Calculated properties

| Formula | System | Functional | Remark | Result |
|---|---|---|---|---|
| In-Zn-O in the amorphous phase (In:Zn at. ratio 1:2) | O atom (of a hydroxyl; neighbours Zn at 2.07 Å (which has 5 O), Zn at 2.13 Å (4 O), In at 2.36 Å (6 O); H at 0.968 Å; 0.97 Å from the defect) at interstitial H (charge +1; as a hydroxyl; nearest metals Zn at 2.5 Å, Zn at 2.5 Å, Zn at 2.7 Å, Zn at 2.7 Å and In at 2.8 Å), convolved with a 1 eV broadening function, energies calibrated on the observed peak of ZnO | LAK with a full core hole on r²SCAN geometries | not checked against measurements; a learned potential made the glass | peak cross-section of the O K-edge absorption (1st of 4 peaks) 0.96 Mb; peak cross-section of the O K-edge absorption (2nd of 4 peaks) 1.00 Mb; peak cross-section of the O K-edge absorption (3rd of 4 peaks) 0.79 Mb; peak cross-section of the O K-edge absorption (4th of 4 peaks) 0.42 Mb |
| In-Zn-O in the amorphous phase (In:Zn at. ratio 1:1) | O atom (of a hydroxyl; neighbours Zn at 2.07 Å (which has 4 O), Zn at 2.07 Å (4 O), Zn at 2.07 Å (4 O); H at 0.987 Å; 0.99 Å from the defect) at interstitial H (charge +1; as a hydroxyl; nearest metals Zn at 2.3 Å, Zn at 2.3 Å, Zn at 2.6 Å, Zn at 2.9 Å and In at 3.0 Å), convolved with a 1 eV broadening function, energies calibrated on the observed peak of ZnO | r²SCAN with a full core hole | not checked against measurements; a learned potential made the glass | peak cross-section of the O K-edge absorption (1st of 2 peaks) 1.60 Mb; peak cross-section of the O K-edge absorption (2nd of 2 peaks) 0.46 Mb |
| amorphous InGaZnO_x (In/Ga/Zn molar ratio 1/1/2) | O atom (neighbours Ga at 1.85 Å (which has 4 O), Ga at 1.87 Å (4 O), Zn at 1.89 Å (4 O); 3.71 Å from the defect) at an O vacancy (charge 0; the missing O was bonded to 2 Ga and 1 Zn; nearest metals Zn at 1.5 Å, Ga at 1.8 Å, Ga at 2.1 Å, Zn at 3.1 Å and Zn at 3.3 Å), convolved with a 1 eV broadening function, energies calibrated on the observed peak of ZnO | LAK with a full core hole on r²SCAN geometries | not checked against measurements; a learned potential made the glass; includes a lasting rearrangement of the glass | peak cross-section of the O K-edge absorption (1st of 3 peaks) 1.10 Mb; peak cross-section of the O K-edge absorption (2nd of 3 peaks) 1.20 Mb; peak cross-section of the O K-edge absorption (3rd of 3 peaks) 0.45 Mb |
| In-Ga-O in the amorphous phase (In:Ga at. ratio 1:5) | O atom (neighbours Ga at 1.83 Å (which has 5 O), Ga at 1.83 Å (5 O), Ga at 2.04 Å (5 O)), quenched structure 3, no defects, broadening of 1 eV, energy axis shifted so the ZnO peak matches experiment | r²SCAN with half a core hole | not checked against measurements; a learned potential made the glass | peak cross-section of the O K-edge absorption (1st of 3 peaks) 1.30 Mb; peak cross-section of the O K-edge absorption (2nd of 3 peaks) 0.93 Mb; peak cross-section of the O K-edge absorption (3rd of 3 peaks) 0.60 Mb |
| Ga-Zn-O in the amorphous phase (Ga:Zn at. ratio 1:5) | O atom (neighbours Ga at 1.83 Å (which has 4 O), Zn at 1.92 Å (4 O), Zn at 2.01 Å (4 O)), quenched structure 5, no defects, broadening of 1 eV, energy axis shifted so the ZnO peak matches experiment | r²SCAN with half a core hole | not checked against measurements; a learned potential made the glass | peak cross-section of the O K-edge absorption (1st of 2 peaks) 1.48 Mb; peak cross-section of the O K-edge absorption (2nd of 2 peaks) 0.60 Mb |
| amorphous InGaZnO_x (In/Ga/Zn molar ratio 10/1/1) | O atom (neighbours Ga at 1.84 Å (which has 4 O), Zn at 2.07 Å (5 O), In at 2.14 Å (5 O)), quenched structure 5, no defects, broadening of 1 eV, energy axis shifted so the ZnO peak matches experiment | LAK with a full core hole on r²SCAN geometries | not checked against measurements; a learned potential made the glass | peak cross-section of the O K-edge absorption (1st of 3 peaks) 1.14 Mb; peak cross-section of the O K-edge absorption (2nd of 3 peaks) 0.86 Mb; peak cross-section of the O K-edge absorption (3rd of 3 peaks) 0.44 Mb |
| In-Ga-O in the amorphous phase (In:Ga at. ratio 1:2) | O atom (neighbours Ga at 1.85 Å (which has 5 O), Ga at 1.93 Å (5 O), In at 2.18 Å (5 O)), quenched structure 1, no defects, broadening of 1 eV, energy axis shifted so the ZnO peak matches experiment | LAK with a full core hole on r²SCAN geometries | not checked against measurements; a learned potential made the glass | peak cross-section of the O K-edge absorption (1st of 3 peaks) 1.20 Mb; peak cross-section of the O K-edge absorption (2nd of 3 peaks) 0.44 Mb; peak cross-section of the O K-edge absorption (3rd of 3 peaks) 0.48 Mb |
| In-Zn-O in the amorphous phase (In:Zn at. ratio 5:1) | O atom (neighbours Zn at 1.94 Å (which has 4 O), In at 2.10 Å (6 O), In at 2.29 Å (5 O), In at 2.34 Å (5 O)), defect-free melt-quenched model 7, after rearrangement to a lower-energy configuration, 1 eV broadening, energies calibrated against the measured peak of ZnO | r²SCAN with a full core hole | not checked against measurements; a learned potential made the glass | peak cross-section of the O K-edge absorption (1st of 3 peaks) 0.95 Mb; peak cross-section of the O K-edge absorption (2nd of 3 peaks) 0.73 Mb; peak cross-section of the O K-edge absorption (3rd of 3 peaks) 0.67 Mb |
| In-Ga-O in the amorphous phase (In:Ga at. ratio 1:1) | O atom (neighbours Ga at 1.81 Å (which has 4 O), In at 2.07 Å (6 O), In at 2.17 Å (5 O)), quenched structure 5, no defects, broadening of 1 eV, energy axis shifted so the ZnO peak matches experiment | r²SCAN with half a core hole | not checked against measurements; a learned potential made the glass | peak cross-section of the O K-edge absorption (1st of 3 peaks) 1.03 Mb; peak cross-section of the O K-edge absorption (2nd of 3 peaks) 0.85 Mb; peak cross-section of the O K-edge absorption (3rd of 3 peaks) 0.73 Mb |
| amorphous In-Ga-Zn oxide (In:Ga:Zn = 1:3:6) | O atom (neighbours Zn at 1.92 Å (which has 4 O), Zn at 1.97 Å (4 O), Ga at 2.03 Å (5 O), In at 2.23 Å (6 O)), defect-free, quenched sample 5, 1 eV broadening, energy scale calibrated to ZnO's measured peak | r²SCAN with half a core hole | not checked against measurements; a learned potential made the glass | peak cross-section of the O K-edge absorption (the only peak) 1.12 Mb |
| Ga-Zn-O in the amorphous phase (Ga:Zn at. ratio 1:2) | O atom (neighbours Ga at 1.81 Å (which has 4 O), Zn at 1.88 Å (4 O), Zn at 2.06 Å (5 O)), defect-free melt-quenched model 6, after rearrangement to a lower-energy configuration, 1 eV broadening, energies calibrated against the measured peak of ZnO | r²SCAN with a full core hole | not checked against measurements; a learned potential made the glass | peak cross-section of the O K-edge absorption (1st of 4 peaks) 1.09 Mb; peak cross-section of the O K-edge absorption (2nd of 4 peaks) 0.75 Mb; peak cross-section of the O K-edge absorption (3rd of 4 peaks) 0.58 Mb; peak cross-section of the O K-edge absorption (4th of 4 peaks) 0.47 Mb |
| a-InGaZnO₄ at a low density of 4.75 g/cm³ | O atom (of a hydroxyl; neighbours Ga at 2.05 Å (which has 5 O), Zn at 2.15 Å (4 O), In at 2.33 Å (5 O); H at 0.972 Å; 0.97 Å from the defect) at interstitial H (charge +1; as a hydroxyl; nearest metals Ga at 2.4 Å, Zn at 2.6 Å, In at 2.7 Å, Ga at 3.2 Å and Zn at 3.3 Å), convolved with a 1 eV broadening function, energies calibrated on the observed peak of ZnO | r²SCAN with a full core hole | not checked against measurements; a learned potential made the glass; includes a lasting rearrangement of the glass | peak cross-section of the O K-edge absorption (1st of 2 peaks) 1.80 Mb; peak cross-section of the O K-edge absorption (2nd of 2 peaks) 0.89 Mb |
| glassy In₂O₃ | O atom (neighbours In at 2.06 Å (which has 5 O), In at 2.08 Å (5 O), In at 2.08 Å (5 O); 2.52 Å from the defect) at an O vacancy (charge +2; the missing O was bonded to 4 In; nearest metals In at 2.4 Å, In at 2.4 Å, In at 2.4 Å, In at 2.5 Å and In at 3.1 Å), convolved with a 1 eV broadening function, energies calibrated on the observed peak of ZnO | LAK with a full core hole on r²SCAN geometries | not checked against measurements; a learned potential made the glass | peak cross-section of the O K-edge absorption (1st of 5 peaks) 0.97 Mb; peak cross-section of the O K-edge absorption (2nd of 5 peaks) 0.52 Mb; peak cross-section of the O K-edge absorption (3rd of 5 peaks) 0.50 Mb; peak cross-section of the O K-edge absorption (4th of 5 peaks) 0.54 Mb; peak cross-section of the O K-edge absorption (5th of 5 peaks) 0.50 Mb |
| amorphous InGaZnO_x (In/Ga/Zn molar ratio 1/2/1) | O atom (neighbours Ga at 1.81 Å (which has 4 O), Zn at 2.01 Å (4 O), Zn at 2.06 Å (5 O), In at 2.24 Å (7 O)), quenched structure 5, no defects, broadening of 1 eV, energy axis shifted so the ZnO peak matches experiment | r²SCAN with a full core hole | not checked against measurements; a learned potential made the glass | peak cross-section of the O K-edge absorption (1st of 3 peaks) 0.74 Mb; peak cross-section of the O K-edge absorption (2nd of 3 peaks) 1.04 Mb; peak cross-section of the O K-edge absorption (3rd of 3 peaks) 0.87 Mb |
| amorphous InGaZnO_x (In/Ga/Zn molar ratio 4/1/1) | O atom (neighbours In at 2.18 Å (which has 5 O), In at 2.26 Å (5 O), In at 2.31 Å (6 O), In at 2.35 Å (5 O); 2.15 Å from the defect) at an O vacancy (charge +2; the missing O was bonded to 2 In and 1 Zn; nearest metals Zn at 1.9 Å, In at 1.9 Å, In at 2.3 Å, In at 3.1 Å and In at 3.2 Å), convolved with a 1 eV broadening function, energies calibrated on the observed peak of ZnO | r²SCAN with half a core hole | not checked against measurements; a learned potential made the glass | peak cross-section of the O K-edge absorption (1st of 3 peaks) 1.26 Mb; peak cross-section of the O K-edge absorption (2nd of 3 peaks) 1.00 Mb; peak cross-section of the O K-edge absorption (3rd of 3 peaks) 0.38 Mb |
| Ga-Zn-O in the amorphous phase (Ga:Zn at. ratio 5:1) | O atom (neighbours Ga at 1.89 Å (which has 4 O), Ga at 1.93 Å (4 O), Ga at 1.94 Å (4 O); 2.22 Å from the defect) at an O vacancy (charge +2; the missing O was bonded to 3 Ga; nearest metals Ga at 2.2 Å, Ga at 2.3 Å, Ga at 2.4 Å, Ga at 2.9 Å and Ga at 3.3 Å), convolved with a 1 eV broadening function, energies calibrated on the observed peak of ZnO | r²SCAN with half a core hole | not checked against measurements; a learned potential made the glass | peak cross-section of the O K-edge absorption (1st of 3 peaks) 1.45 Mb; peak cross-section of the O K-edge absorption (2nd of 3 peaks) 1.10 Mb; peak cross-section of the O K-edge absorption (3rd of 3 peaks) 0.49 Mb |